[r2SCAN on HSE06 geometries] ferroelectric orthorhombic HfO2, complex formed by a Sc dopant on a Hf site and a Zr dopant on a Hf site, charge 0, spin 1/2, about C1 symmetry, nucleus: Sc with 7 O at 2.11 to 2.30 Å, part of the defect, 2.16 Å from the atom with the most spin (remark: not checked against measurements; the electron may be partly the host's own): nuclear quadrupole coupling constant of ⁴⁵Sc = 8.76 MHz